Pt₄SeS₃Te₄, freestanding sheet by DFT-r2SCAN (remark: doubtful: the cell and its end members may not have kept one structure) -> mixing energy relative to isostructural PtSeTe and PtSTe sheets -1.633 meV per atom